- LaRuGe2Si (I4mm, #107): r²SCAN quadrupole coupling size (Ru) 20.0 MHz, highest NQR line (Ru) 6.00 MHz, field gradient Vzz (Ge) 17.8 ×10²¹ V/m², field gradient's asymmetry (Ge) 0.13, quadrupole coupling size (Ge) 84.4 MHz, highest NQR line (Ge) 14.0 MHz
- Ba2AuZnN (P21/m, #11): r2SCAN+rVV10 quadrupole coupling size (N) 0.928 MHz, highest NQR line (N) 0.766 MHz
- NaLiPu2Se4 (Cmcm): r2SCAN+rVV10 quadrupole coupling size (Li) 0.048 MHz, highest NQR line (Li) 0.026 MHz
- Zn2NiSeO6 (C2/c, #15): r2SCAN+U quadrupole coupling size (Ni) 11.0 MHz, highest NQR line (Ni) 5.51 MHz, field gradient Vzz (Se) -4.38 ×10²¹ V/m², field gradient's asymmetry (Se) 0.12
- Hf3GeB (Cmcm, #63): r²SCAN quadrupole coupling size (B) 0.426 MHz, highest NQR line (B) 0.214 MHz
- KMgSb (P4/nmm, #129): r2SCAN+rVV10 quadrupole coupling size (Mg) 1.13 MHz, highest NQR line (Mg) 0.338 MHz, field gradient Vzz (Sb) 1.37 ×10²¹ V/m², field gradient's asymmetry (Sb) 0.00, quadrupole coupling size (Sb) 18.0 MHz, highest NQR line (Sb) 5.41 MHz
- Rb3NaTiO4 (P21/c): r²SCAN quadrupole coupling size (Ti) 6.84 MHz, highest NQR line (Ti) 1.39 MHz
- Sc5CoPd2 (Pbam, #55): r²SCAN quadrupole coupling size (Pd) 75.2 MHz, highest NQR line (Pd) 20.9 MHz
- C16H12N2NiO8S4 (P-1, #2): r2SCAN+rVV10 quadrupole coupling size (Ni) 52.5 MHz, highest NQR line (Ni) 26.3 MHz
- C13H10BrN3O (P-1): r2SCAN+rVV10 quadrupole coupling size (Br) 568 MHz, highest NQR line (Br) 284 MHz
- Rb2TcBrCl5 (I4mm, #107): r2SCAN+rVV10 quadrupole coupling size (Tc) 3.75 MHz, highest NQR line (Tc) 0.626 MHz, field gradient Vzz (Br) 31.5 ×10²¹ V/m², field gradient's asymmetry (Br) 0.00, quadrupole coupling size (Br) 235 MHz, highest NQR line (Br) 118 MHz
- MgZrSb (I4/mmm, #139): r²SCAN quadrupole coupling size (Zr) 20.6 MHz, highest NQR line (Zr) 5.50 MHz, field gradient Vzz (Sb) -9.05 ×10²¹ V/m², field gradient's asymmetry (Sb) 0.00, quadrupole coupling size (Sb) 119 MHz, highest NQR line (Sb) 35.6 MHz
- LaIrZn (Pnma, #62): r²SCAN quadrupole coupling size (Zn) 5.72 MHz, highest NQR line (Zn) 1.51 MHz
- ZnInAl (P21/m, #11): r²SCAN quadrupole coupling size (In) 116 MHz, highest NQR line (In) 18.3 MHz, field gradient Vzz (Al) -2.02 ×10²¹ V/m², field gradient's asymmetry (Al) 0.91, quadrupole coupling size (Al) 7.17 MHz, highest NQR line (Al) 1.93 MHz
- RuO2F (Pnna, #52): r²SCAN quadrupole coupling size (O) 3.26 MHz, highest NQR line (O) 0.958 MHz, field gradient Vzz (F) 14.0 ×10²¹ V/m², field gradient's asymmetry (F) 0.31
- BaZnGe (P63/mmc): r²SCAN quadrupole coupling size (Zn) 31.2 MHz, highest NQR line (Zn) 9.35 MHz, field gradient Vzz (Ge) -4.06 ×10²¹ V/m², field gradient's asymmetry (Ge) 0.00, quadrupole coupling size (Ge) 19.2 MHz, highest NQR line (Ge) 3.21 MHz
- Sc2HfTiAs4 (P2/m): r²SCAN quadrupole coupling size (Ti) 8.78 MHz, highest NQR line (Ti) 1.80 MHz
- CuHf2F11 (C2/c, #15): r²SCAN quadrupole coupling size (Hf) 1413 MHz, highest NQR line (Hf) 301 MHz
- Cu2SbBr6 (C2/m): r2SCAN+U+rVV10 quadrupole coupling size (Sb) 97.1 MHz, highest NQR line (Sb) 28.7 MHz
- La2MgNi4Sb3 (P-4m2, #115): r²SCAN quadrupole coupling size (Mg) 1.20 MHz, highest NQR line (Mg) 0.359 MHz
- K2TiOS2 (C2/c, #15): r²SCAN quadrupole coupling size (Ti) 22.4 MHz, highest NQR line (Ti) 4.49 MHz, field gradient Vzz (O) -1.24 ×10²¹ V/m², field gradient's asymmetry (O) 0.78, quadrupole coupling size (O) 0.765 MHz, highest NQR line (O) 0.210 MHz
- Ca2InGaSe5 (Cmc21): r2SCAN+rVV10 quadrupole coupling size (Ga) 13.7 MHz, highest NQR line (Ga) 7.31 MHz
- Sc4NS2 (Cmmm, #65): r²SCAN quadrupole coupling size (S) 0.710 MHz, highest NQR line (S) 0.355 MHz
- SrCaCdBr6 (P-31c, #163): r2SCAN+rVV10 quadrupole coupling size (Br) 102 MHz, highest NQR line (Br) 58.3 MHz
- LuU4O4S5 (I4/mmm, #139): r²SCAN quadrupole coupling size (O) 0.455 MHz, highest NQR line (O) 0.134 MHz
- SrPd3In3 (P63/m, #176): r²SCAN quadrupole coupling size (Pd) 158 MHz, highest NQR line (Pd) 47.3 MHz, field gradient Vzz (In) 14.8 ×10²¹ V/m², field gradient's asymmetry (In) 0.34, quadrupole coupling size (In) 276 MHz, highest NQR line (In) 45.5 MHz
- La2CuN2 (I4/mmm): r²SCAN quadrupole coupling size (Cu) 45.5 MHz, highest NQR line (Cu) 22.7 MHz, field gradient Vzz (N) 2.08 ×10²¹ V/m², field gradient's asymmetry (N) 0.00, quadrupole coupling size (N) 1.03 MHz, highest NQR line (N) 0.769 MHz
- Ba2CaCuNi2F14 (C2/c, #15): r2SCAN+U quadrupole coupling size (Ca) 2.23 MHz, highest NQR line (Ca) 0.447 MHz, field gradient Vzz (Cu) -21.0 ×10²¹ V/m², field gradient's asymmetry (Cu) 0.19, quadrupole coupling size (Cu) 112 MHz, highest NQR line (Cu) 56.1 MHz
- Na2LiRhH6 (P-3m1, #164): r²SCAN quadrupole coupling size (Li) 0.301 MHz, highest NQR line (Li) 0.151 MHz, field gradient Vzz (Rh) 2.06 ×10²¹ V/m², field gradient's asymmetry (Rh) 0.00, field gradient Vzz (H) 0.98 ×10²¹ V/m², field gradient's asymmetry (H) 0.21
- HfCoBN (P4/nmm, #129): r²SCAN quadrupole coupling size (Co) 54.0 MHz, highest NQR line (Co) 11.6 MHz, field gradient Vzz (B) -0.33 ×10²¹ V/m², field gradient's asymmetry (B) 0.00, quadrupole coupling size (B) 0.319 MHz, highest NQR line (B) 0.160 MHz
- BaSrRhAs (Amm2, #38): r2SCAN+rVV10 quadrupole coupling size (As) 45.6 MHz, highest NQR line (As) 23.0 MHz
- Gd6BiO12 (R-3, #148): r²SCAN quadrupole coupling size (Bi) 191 MHz, highest NQR line (Bi) 31.8 MHz